r²SCAN+rVV10 gives adsorbed SiCl2 on amorphous SiO2 at an OH coverage of 4.1 groups per nm² (molecularly adsorbed at 0.69 per nm²) (remark: one small patch, and a learned potential made the glass; the surface is metastable, as it has a lower form; at best metastable, as a reacted form is lower in r2SCAN+rVV10) an adsorbate net charge from Bader analysis of 0.06 e and an adsorption-induced change in vacuum level, ΔE_vac of 0.51 eV. r²SCAN+rVV10 predicts that H2 adsorbed on F-terminated Si(100)-(2×1) with one F per dimer atom (molecularly adsorbed at 0.85 per nm²) has an adsorbate net charge from Bader analysis of 0.01 e and an adsorption-induced change in vacuum level, ΔE_vac of -0.03 eV. rev-vdW-DF2 gives SiH3N(CH3)2 adsorbed on Ni-terminated δ-Ni2Si(100) (axes b < a < c) precovered with 1.3 iPr-amd per nm² (1.57 nm² cell, iPr-amd: N,N'-diisopropylacetamidinate) (remark: the surface itself rearranges; the layer rearranges into a higher form than its reference, and a lower one may exist) a q_ads (Bader) of 0.00 e, a work function change upon adsorption, ΔΦ of 0.21 eV and an ω_max of the adsorbate (harmonic) of 3022 cm^-1. rev-vdW-DF2 gives Ta(HN(CH3)2)(N(CH3)2)(NH) adsorbed on N-terminated ε-TaN(10-11) a q_ads (Bader) of -0.14 e, an adsorbate-induced work function change, one adsorbate per 1.12 nm² of -1.47 eV and an ω_max of the adsorbate (harmonic) of 3309 cm^-1. rev-vdW-DF2 gives CH3CH(CH2)OH* on Ir(111) a q_ads (Bader) of -0.04 e, an adsorbate-induced work function change, one adsorbate per 1.03 nm² of -1.04 eV and an ω_max of the adsorbate (harmonic) of 3515 cm^-1. rev-vdW-DF2 gives atomic H adsorbed on Ru(0001) precovered with 2.5 acac per nm² (1.59 nm² cell, acac: acetylacetonate) a q_ads (Bader) of -0.28 e, a work function change upon adsorption, ΔΦ of -0.16 eV and an ω_max of the adsorbate (harmonic) of 1118 cm^-1. r²SCAN+rVV10 predicts that SO2 adsorbed on the clean TiN(100) surface (molecularly adsorbed at 0.86 per nm²) has an adsorbate net charge from Bader analysis of -1.23 e and an adsorption-induced work function change of 0.96 eV. rev-vdW-DF2 gives MoO(PhEt) adsorbed on Mo(110) (PhEt: ethylbenzene) a q_ads (Bader) of -1.88 e, an adsorbate-induced work function change, one adsorbate per 1.75 nm² of -0.71 eV and an ω_max of the adsorbate (harmonic) of 3068 cm^-1. r²SCAN+rVV10 predicts that dimethylaluminum chloride, Me2AlCl, on Ge(110) with a single H atop each top-layer Ge (molecularly adsorbed at 0.74 per nm²) has an adsorbate net charge from Bader analysis of -0.01 e and an adsorption-induced change in vacuum level, ΔE_vac of 0.39 eV. r²SCAN+rVV10 predicts that clean monoclinic HfO2(-111) substrate after TaCl5 adsorption (molecularly adsorbed at 0.76 per nm²) has an adsorbate net charge from Bader analysis of -0.25 e and an adsorption-induced change in vacuum level, ΔE_vac of 0.74 eV. r²SCAN+rVV10 gives RuO4/hydroxylated α-Al2O3(0001), bridging OH density 15.3 nm⁻² (molecularly adsorbed at 0.73 per nm²) (remark: the gap nearly closes, so it's sensitive to the cell and method) an adsorbate net charge from Bader analysis of -0.10 e and an adsorption-induced change in vacuum level, ΔE_vac of 0.25 eV. rev-vdW-DF2 gives SiHF2 adsorbed on Ru/Si-terminated CsCl-type RuSi(110) a q_ads (Bader) of 0.05 e, an adsorbate-induced work function change, one adsorbate per 0.97 nm² of 0.43 eV and an ω_max of the adsorbate (harmonic) of 1703 cm^-1. rev-vdW-DF2 gives the SiI2CH3 adsorbate on the Si termination of TiSi(210) (axis convention b < c < a) (remark: some starts fell apart, so it may be short-lived) a q_ads (Bader) of -0.60 e, an adsorbate-induced work function change, one adsorbate per 0.97 nm² of -0.05 eV and an ω_max of the adsorbate (harmonic) of 3039 cm^-1. r²SCAN+rVV10 predicts that β-phase Si3N4(0001) with 6.0 OH and 6.0 NH per square nanometre and AsH3 adsorbed on it (molecularly adsorbed at 0.67 per nm²) (remark: the surface is metastable, as it has a lower form) has an adsorbate net charge from Bader analysis of 0.04 e and an adsorption-induced change in vacuum level, ΔE_vac of -0.10 eV. rev-vdW-DF2 gives AlH(CH3)2Cl adsorbed on Al-terminated RuAl(100) a q_ads (Bader) of -1.14 e, an adsorbate-induced work function change, one adsorbate per 1.07 nm² of 0.41 eV and an ω_max of the adsorbate (harmonic) of 3009 cm^-1. rev-vdW-DF2 predicts that atomic H adsorbed on Si-terminated C54-TiSi2(111) precovered with 10.3 Cl per nm² (supercell area of 1.36 nm²) (remark: the surface itself rearranges; the layer rearranges into a lower form than its reference; an adsorbed state may be short-lived; the layer has a lower arrangement that the search missed; may include a further rebuilding of the surface) has a q_ads (Bader) of -0.61 e, a work function change upon adsorption, ΔΦ of 0.01 eV and an ω_max of the adsorbate (harmonic) of 1548 cm^-1. rev-vdW-DF2 gives Al(CH3)3Cl* on Rh(211) (remark: a pose with a barely broken bond is lower; some starts fell apart, so it may be short-lived) a q_ads (Bader) of -0.30 e, an adsorbate-induced work function change, one adsorbate per 1.07 nm² of -0.19 eV and an ω_max of the adsorbate (harmonic) of 3066 cm^-1.